First-principles data

An isolated sheet of Sb4Se5S was studied in HSEsol, where its ionization energy equals 6.11 eV.
Fe2SnSi (P-6m2) was studied in DFT-PBE, where its density of states within about 0.4 eV of the Fermi level equals 0.841 states/eV per atom, its spin polarisation near the Fermi level equals -52.40 % and its largest spin moment on one atom equals 1.360 μB.
Within PBE+D3(BJ), a sheet of ZrSnS2Se2 (Pm) (1 layer) is found to have a cleavage energy of 0.35 J/m2.
Sr2N (No. 166) was studied in PET-MAD-S 1.6 (machine-learned potential), where its energy of formation equals -0.70 eV/atom.